DFT results

In experiments on unstrained SrRuO3 (perovskite, Pnma), the ordered moment is 1.4 μB (for Ru, neutron diffraction). We ran TASK on tetragonal perovskite SRO (space group I4/mcm, no. 140) (-1% biaxial strain in the (110) plane) and found that its D(E) averaged from about 0.2 eV below to about 0.2 eV above EF is 0.266 states/eV per atom, its spin polarization near the Fermi level is -74.65 % and its maximum local spin moment is 1.481 μ_B. We ran DFT (LDA) on Y4O (space group Pm-3m) (remark: doubtful) and found that its D(E) averaged from about 0.2 eV below to about 0.2 eV above EF is 1.004 states/eV per atom. We ran HISS+SOC on ScZrZn₆ (space group P6̄m2, no. 187) (on the lattice of YZrZn6) and found that its D(E) averaged from about 0.2 eV below to about 0.2 eV above EF is 0.372 states/eV per atom. When Mo₂Si₃C₅ (space group R3m, no. 160) (-1% uniaxial strain along [0001]) is calculated with optB88-vdW, the D(E) averaged from about 0.2 eV below to about 0.2 eV above EF is 0.335 states/eV per atom. Experimentally, unstrained Fe3Ga (Fm-3m) has an ordered moment of 2.18 μB (for Fe, 298 K, site D). We ran hybrid DFT (HSE06) on L12 Fe3Ga (space group Pm-3m) (+4.5% shear strain between [001] and [110]) and found that its D(E) averaged from about 0.2 eV below to about 0.2 eV above EF is 0.432 states/eV per atom, its spin polarization near the Fermi level is -41.08 %, its maximum local spin moment is 3.000 μ_B, its strain energy is -2.270 meV/atom and its shearing stress is 2.184 GPa. We ran hybrid DFT (HSE06) on Ga₄NAs₃ (space group Amm2, no. 38) and found that its D(E) averaged from about 0.2 eV below to about 0.2 eV above EF is 0.061 states/eV per atom. When Lu3SeP2 (space group Immm) is calculated with mBEEF, the D(E) averaged from about 0.2 eV below to about 0.2 eV above EF is 0.228 states/eV per atom. We ran DFT-PBEsol on SnGeSi (space group P3m1, no. 156) and found that its D(E) averaged from about 0.2 eV below to about 0.2 eV above EF is 0.045 states/eV per atom. We ran hybrid DFT (HSE06) on YGa (space group Cmcm) and found that its D(E) averaged from about 0.2 eV below to about 0.2 eV above EF is 0.615 states/eV per atom and its mean carrier speed at the Fermi energy is 3.476 10⁵ m/s. When Ta₂CrMn₂V (space group C2/m, no. 12) is calculated with BLYP, the D(E) averaged from about 0.2 eV below to about 0.2 eV above EF is 1.097 states/eV per atom, the spin polarization near the Fermi level is 18.05 % and the maximum local spin moment is 0.933 μ_B. We ran DFT (r2SCAN) on epsilon-nickel nitride (-1.2% biaxial strain in the (10-10) plane) and found that its D(E) averaged from about 0.2 eV below to about 0.2 eV above EF is 0.552 states/eV per atom, its strain energy is 2.632 meV/atom and its average in-plane stress (tensile positive) is -3.767 GPa. We ran r²SCAN+D3(BJ)-ATM on TaPt₈ (space group I4/mmm, no. 139) (-1.6% uniaxial strain along [100]) and found that its D(E) averaged from about 0.2 eV below to about 0.2 eV above EF is 0.826 states/eV per atom, its strain energy is 3.337 meV/atom and its uniaxial stress (tension positive) is -4.451 GPa. When IrB (space group Cmcm) is calculated with DFT (LDA), the D(E) averaged from about 0.2 eV below to about 0.2 eV above EF is 0.193 states/eV per atom and the mean carrier speed at the Fermi energy is 6.022 10⁵ m/s. We ran DFT-PBEsol on ZrTiAs2 (space group P63mc) and found that its D(E) averaged from about 0.2 eV below to about 0.2 eV above EF is 0.370 states/eV per atom, its G_Hill is 73.82 GPa, its VRH Young's modulus is 186.1 GPa, its elastic modulus C11 is 190.6 GPa, its elastic modulus C12 is 87.36 GPa and its elastic modulus C13 is 99.39 GPa. When Pd₅Ag₂Cu (space group I4/mmm, no. 139) is calculated with vdW-DF-cx (remark: doubtful), the D(E) averaged from about 0.2 eV below to about 0.2 eV above EF is 0.725 states/eV per atom. When Sn₃CSi₂ (space group Imm2, no. 44) is calculated with r²SCAN+rVV10, the D(E) averaged from about 0.2 eV below to about 0.2 eV above EF is 0.242 states/eV per atom. When T′-La2CuO4 (space group I4/mmm) (+3% biaxial strain in the (110) plane) is calculated with hybrid DFT (HSE06), the D(E) averaged from about 0.2 eV below to about 0.2 eV above EF is 0.085 states/eV per atom, the strain energy is 22.55 meV/atom and the average in-plane stress (tensile positive) is 8.024 GPa. When Zr3SSeTe4 (space group P3m1) (+2% biaxial strain in the (0001) plane, other dimensions held) is calculated with rVV10, the D(E) averaged from about 0.2 eV below to about 0.2 eV above EF is 0.198 states/eV per atom, the strain energy is 6.585 meV/atom and the average in-plane stress (tensile positive) is 1.732 GPa. When MgPt₂Ni (space group Cmmm, no. 65) (+6.75% shear strain between [010] and [100]) is calculated with r²SCAN+SOC, the D(E) averaged from about 0.2 eV below to about 0.2 eV above EF is 0.652 states/eV per atom, the maximum local spin moment is 0.821 μ_B and the maximum on-site orbital magnetic moment (absolute value) is 0.036 μ_B. When SrNiGe₃ (space group I4mm, no. 107) is calculated with vdW-DF3-opt2, the D(E) averaged from about 0.2 eV below to about 0.2 eV above EF is 0.352 states/eV per atom. We ran WC on ZrCo2P2 (space group P-3m1) and found that its D(E) averaged from about 0.2 eV below to about 0.2 eV above EF is 0.841 states/eV per atom. We ran DFT-PBEsol on Y₂Si₃ (space group Imm2, no. 44) and found that its D(E) averaged from about 0.2 eV below to about 0.2 eV above EF is 0.341 states/eV per atom, its G_Hill is 39.79 GPa, its VRH Young's modulus is 103.1 GPa, its unscreened plasma energy averaged over polarisation directions is 2.602 eV, its direction-averaged resistivity scaling figure of merit (ρ0λ) is 32.65 10⁻¹⁶ Ω m² and its νH is 0.295. When Sc2ZnAl3 (space group R-3m) (+1.5% biaxial strain in the (0001) plane) is calculated with r²SCAN-L, the D(E) averaged from about 0.2 eV below to about 0.2 eV above EF is 0.712 states/eV per atom, the strain energy is 4.686 meV/atom and the average in-plane stress (tensile positive) is 3.141 GPa. When beta-tin (+0.5% uniaxial strain along [100]) is calculated with MS-B86bl, the D(E) averaged from about 0.2 eV below to about 0.2 eV above EF is 0.467 states/eV per atom and the mean carrier speed at the Fermi energy is 12.97 10⁵ m/s. When RuCo₂Ga (space group Fm3̄m, no. 225) is calculated with DFT (r2SCAN), the D(E) averaged from about 0.2 eV below to about 0.2 eV above EF is 0.262 states/eV per atom, the mean carrier speed at the Fermi energy is 7.462 10⁵ m/s, the spin polarization near the Fermi level is 37.60 % and the maximum local spin moment is 1.702 μ_B. We ran DFT (r2SCAN) on TiTaNbRh (space group F4̄3m, no. 216) (on the lattice of TiTaMoRh) and found that its D(E) averaged from about 0.2 eV below to about 0.2 eV above EF is 0.874 states/eV per atom, its unscreened plasma energy averaged over polarisation directions is 4.678 eV and its direction-averaged resistivity scaling figure of merit (ρ0λ) is 10.62 10⁻¹⁶ Ω m². We ran hybrid DFT (HSE06) on Nb₄AlGeC₂ (space group P6̄m2, no. 187) and found that its D(E) averaged from about 0.2 eV below to about 0.2 eV above EF is 0.259 states/eV per atom. We ran HSE12 on inverse Heusler Mn2FeAl (space group F-43m) (on the lattice of Mn2FeGa) and found that its D(E) averaged from about 0.2 eV below to about 0.2 eV above EF is 0.303 states/eV per atom, its spin polarization near the Fermi level is -35.25 % and its maximum local spin moment is 4.398 μ_B. We ran DFT-PBEsol on Sn₃SiGe₄ (space group Cm, no. 8) (+1.5% uniaxial strain along [001]) and found that its D(E) averaged from about 0.2 eV below to about 0.2 eV above EF is 0.120 states/eV per atom, its strain energy is 1.433 meV/atom and its uniaxial stress (tension positive) is 1.122 GPa. We ran SOGGA on rock-salt ScS (space group Fm-3m) (-2.25% uniaxial strain along [001]) and found that its D(E) averaged from about 0.2 eV below to about 0.2 eV above EF is 0.478 states/eV per atom, its mean carrier speed at the Fermi energy is 7.824 10⁵ m/s, its strain energy is 8.756 meV/atom and its uniaxial stress (tension positive) is -7.395 GPa. We ran vdW-DF3-opt2 on HfTi₃Ge₂ (space group I4mm, no. 107) and found that its D(E) averaged from about 0.2 eV below to about 0.2 eV above EF is 0.935 states/eV per atom. We ran LAK on Ti₂InN (space group R3m, no. 160) (on the lattice of Hf2InN) and found that its D(E) averaged from about 0.2 eV below to about 0.2 eV above EF is 0.603 states/eV per atom and its mean carrier speed at the Fermi energy is 2.903 10⁵ m/s.